Computed values

Within r2SCAN, Mg3GaN3 (R3m, No. 160) is found to have a calculated lowest direct bandgap of 1.71 eV.
Cu3Hg2Ga3Sn4Te16 (P-4) was studied in HSE06, where its calculated lowest direct bandgap equals 1.05 eV, its mass per unit volume equals 5.96 g/cc and its energy relative to the most stable decomposition products equals 20 meV atom⁻¹.
Tl2Ta3NbO11 (C2/c, No. 15) was studied in HSE06, where its calculated lowest direct bandgap equals 3.12 eV.
Within HSE06, TmHO (P2_1/c, No. 14) (remark: 4f levels left out) is found to have a calculated lowest direct bandgap of 5.03 eV and a calculated electronic band gap E_g with SOC included of 4.86 eV.
Within HSE06, Sr2AuP (Fm-3m, No. 225) is found to have a calculated lowest direct bandgap of 1.28 eV, a mass per unit volume of 6.27 g/cc and an energy relative to the most stable decomposition products of 78 meV atom⁻¹.
Within HSE06, alpha-As2Te3 (C2/m, No. 12) is found to have a calculated lowest direct bandgap of 0.88 eV. Experiment gives it a band gap of 1.0 eV (monoclinic, 0 K).
BaS9 (C2, No. 5) was studied in r2SCAN, where its calculated lowest direct bandgap equals 2.17 eV.
Within r2SCAN0, CsPr2LuI2O12 (R-3, No. 148) (remark: 4f levels left out) is found to have a calculated lowest direct bandgap of 6.21 eV.